Crystal  Case  Theory  Voronoi spin population of the atom [electrons]
baddeleyite-type HfO$_2$  nearest-neighbor V$_{O}$–Nb$_{Hf}$ pair, charge 0, spin 1/2, on the O site with 4 Hf at a mean 2.20 Å, about C1 symmetry, nucleus: Nb with 6 O at 2.04 to 2.24 Å, part of the defect and with the most spin  r2SCAN on HSE06 geometries  0.763